Calculated properties

Formula; Symmetry; Case; Theory; Result
Cs₂GeClBr₃; Immm, #71; (001)-plane biaxial strain: -3%, cell clamped out of plane; r2SCAN; calculated lowest direct band-gap energy E_dir 1.242 eV
NiP₂; Pa3̄, #205; lattice parameters set to PtP₂ values; PET-MAD-S 1.6 (machine-learned potential); B0 57 GPa